Computed values

Calculations on an ordered monolayer of the phosphonic acid C18H39O3P (R-PO(OH)2 → RPO3H* + ½ H2, R = octadecyl) on pristine Au(111) with rev-vdW-DF2 (remark: this kind of calculation missed its lab check; without the herringbone reconstruction) yield a packing density with the lowest energy per molecule (out of 3.43, 3.92 and 4.58) of 4.58 molecules/nm².